Simulation summary

According to DFT (r2SCAN), a Zn atom (neighbours O at 1.93, 1.95, 1.98 and 2.03 Å; H at 1.80 Å; nearest metal Ga at 2.74 Å; 1.8 Å from the defect) at interstitial H (charge 0; as H on metal; nearest metals Zn at 1.8 Å, Ga at 2.5 Å, Ga at 2.6 Å, Ga at 2.8 Å and Zn at 2.9 Å) in amorphous InGaZnO4 (a-InGaZnO4) (remark: a learned potential made the glass; the structure isn't a minimum in HSE06; the isotropic part lacks core polarization; this form is never the stable one in HSE06) has a ⁶⁷Zn isotropic hyperfine parameter A_iso of -47.5 MHz, a zinc-67 principal hyperfine parameter A of smallest magnitude of -30.7 MHz, a principal ⁶⁷Zn HFCC (middle in magnitude) of -49.5 MHz and a principal ⁶⁷Zn HFCC (largest in magnitude) of -62.3 MHz.